Computed values

LDA run on PbSnSbCl in Amm2 finished: lowest ω_opt(Γ) (< 0 if imaginary) = 21.66 cm⁻¹
PBEsol run on TaNb2N3 in R32, rhombohedral finished: lowest ω_opt(Γ) (< 0 if imaginary) = 247.0 cm⁻¹
MACE-MPA-0 (machine-learned potential) run on MgCd2ZnO4 in P3m1, trigonal finished: lowest ω_opt(Γ) (< 0 if imaginary) = 40.58 cm⁻¹
PBEsol run on NiPd in P-6m2, hexagonal finished: lowest ω_opt(Γ) (< 0 if imaginary) = 124.0 cm⁻¹
PBEsol run on MgNi2In in Fm-3m, cubic, using the MgAg2In cell parameters finished: lowest ω_opt(Γ) (< 0 if imaginary) = 48.03 cm⁻¹
PET-OMAD-S (machine-learned potential) run on YIn2AlN4 in P2/m, monoclinic finished: lowest ω_opt(Γ) (< 0 if imaginary) = -110.8 cm⁻¹
PET-OMat-S (machine-learned potential) run on PdNiGeSi in Pm, monoclinic finished: lowest ω_opt(Γ) (< 0 if imaginary) = 91.14 cm⁻¹
PBEsol run on GaAl3N4 in P-43m, cubic, [001]–[110] shear strain: +1.8% finished: lowest ω_opt(Γ) (< 0 if imaginary) = 242.3 cm⁻¹
PET-OMat-S (machine-learned potential) run on L10 iron platinum, ε_biax = +0.5% in the (001) plane finished: lowest ω_opt(Γ) (< 0 if imaginary) = 182.9 cm⁻¹
PBE+D3 run on monoclinic indium monoselenide in C2/m, monoclinic, uniaxially strained by +2.25% along [010] finished: lowest ω_opt(Γ) (< 0 if imaginary) = 49.92 cm⁻¹
PBEsol run on CdScGaC2 in P-4m2 (remark: doubtful) finished: lowest ω_opt(Γ) (< 0 if imaginary) = -111.5 cm⁻¹
SevenNet-0 (machine-learned potential) run on Sc2YN3 in P-3m1, trigonal finished: lowest ω_opt(Γ) (< 0 if imaginary) = 82.70 cm⁻¹